Simulation summary

Task: estimate the r2SCAN+D3(BJ) result for Ga₅As₂Sb₃ (R3m, #160) (-1.5% uniaxial strain along [0001]).
Answer: cell volume per atom 25.8 A^3/atom